Computed values

ordered TaMn2Ge0.5Si0.5 [P4/mmm]
functional: PBEsol
volume: 12.6 Å³ per atom